First-principles data

DFT-r2SCAN predicts that Mn substituting for Cu in delafossite CuInO2 (R-3m) (1 in 7) (remark: doubtful: the moment doesn't fit the electron count, so bands are partly filled on this k-mesh) has a net spin moment of the cell of 4.729 μB and a largest spin moment on one atom of 4.258 μB.
PBEsol+D3(BJ) predicts that KMgSbCl6 (P312) (remark: doubtful: it relaxed to a cell whose proportions differ from the given one's by over 8%) has a shear modulus (Hill average) of 6.76 GPa, a Young's modulus (Hill average) of 18.82 GPa, an elastic constant C11 of 46.73 GPa, an elastic constant C12 of 33.53 GPa, an elastic constant C13 of 21.13 GPa and an elastic constant C33 of 30.95 GPa.